Calculated properties

r2SCAN+rVV10 run on non-crystalline GeS2, one CO molecule, at the bottleneck of one simulation cell, centered 2.46 Å from the nearest atom of the unperturbed glass, shortest guest–host contact O···S 3.00 Å (remark: a learned potential made the glass) finished: length of the hop over the barrier = 6.3 Å, largest net move of an atom of the glass in the hop over the barrier = 0.5 Å, barrier of that single hop from its shallower side (at coarser settings) = 0.42 eV, barrier of that single hop from its deeper side (at coarser settings) = 0.52 eV
r2SCAN+rVV10 run on non-crystalline Y2O3, one N2 molecule, at one cell's bottleneck, in a ring of 4 Y and 4 O atoms, centred 1.6 Å from the nearest atom of the undisturbed glass, closest contact N to O 2.19 Å (remark: a learned potential made the glass; bonds of the glass change; the gas is partly an ion, which semilocal DFT favours; a lower path may be missing) finished: length of the hop over the barrier = 4.1 Å, largest net move of an atom of the glass in the hop over the barrier = 0.5 Å, barrier of that single hop from its shallower side (at coarser settings) = 1.02 eV, barrier of that single hop from its deeper side (at coarser settings) = 2.22 eV